DFT-HSE06 predicts that CsYZnTe3 (Cmcm) has a calculated Eg (direct) of 2.14 eV, a calculated band gap with SOC of 1.87 eV and a calculated minimum direct band gap with spin-orbit coupling of 1.90 eV.
DFT-r2SCAN gives Zr6MoZn (I4/mmm) a hyperbolic bandwidth of 0.00 eV and an absorptive part ε2 of the interband dielectric function averaged from 800 to 2500 nm of 54.
DFT-r2SCAN predicts that Ni₄Rh₃ (I4/mmm) has a real permittivity ε′ at 633 nm of -20 and an imaginary part of the relative permittivity at 633 nm of 25.
DFT-r2SCAN predicts that Ag₂BiMnS₄ (Pmn2₁) has a shear modulus μ of 8.2 GPa, a Young's modulus E of 23.1 GPa, a Poisson's coefficient ν of 0.42, a ρ_calc of 5.20 g/cm^3, a bulk modulus (K) of 42.0 GPa and a universal anisotropy index A^U of 0.79.
r²SCAN+rVV10 gives Fe(C₃H₆O)₂(SCN)₂ (P1̄) an elastic stiffness constant C45 of 1.4 GPa, an elastic stiffness constant C46 of -0.4 GPa and an elastic stiffness constant C56 of 0.4 GPa.
r²SCAN+rVV10 predicts that Bi₂La₄Te (I4̄2d) has a zz component of the La electric-field-gradient tensor in its principal axis system of -4.57 ×10²¹ V/m², an asymmetry parameter η of the La EFG tensor of 0.82, a magnitude of e²qQ/h at the La site of 22.8 MHz, a highest ν_NQR(La) of 4.53 MHz, a zz component of the Bi electric-field-gradient tensor in its principal axis system of 11.7 ×10²¹ V/m² and an asymmetry parameter η of the Bi EFG tensor of 0.11.
DFT-r2SCAN predicts that BaF₁₂Nb₂ (P1) has an electron occupation of the 5p subshell per barium atom of 6.0, a band center ε_5p − E_VBM of occupied Ba states of -8.32 eV, an electron occupation of the 4d subshell per niobium atom of 2.1, a band center ε_4d − E_VBM of occupied Nb states of -3.24 eV, an electron occupation of the 2p subshell per fluorine atom of 5.5 and a band center ε_2p − E_VBM of occupied F states of -1.63 eV.
DFT-r2SCAN predicts that BaK₂O₈Pb₃ (R3m) has a density-of-states mass of conduction electrons of 0.43 m0, a Nc at 300 K of 7.2e+18 per cm³, a gap to the next-higher conduction band of 2.31 eV, a hole mass of 8.3 m0, a hole DOS mass mdh of 15 m0 and an effective DOS Nv (T = 300 K) of 1.5e+21 per cm³.